First-principles data

crystal & symmetry & case & theory & binding energy of an extra hydrogen atom to the host lattice [eV] & effective volume of one added hydrogen atom [Å^3] & net cell magnetic moment change ΔM for one added H atom [Bohr magnetons] \\
\hline
Zr2GeN & P63/mmc & interstitial H & r²SCAN & -0.39 & 1.6 & 0.00 \\